DFT results

FeBi₂SnO₆ (space group P2₁/c), (010) surface, 9.0 Å thick film by r²SCAN+rVV10 (remark: doubtful: it includes the strain energy of another functional's geometry) → specific surface energy 1.0 J/m²
V₂Ir₃Al (space group P4/mmm), (110) surface, 7.9 Å thick film by HSE06 → vacuum work function 4.9 eV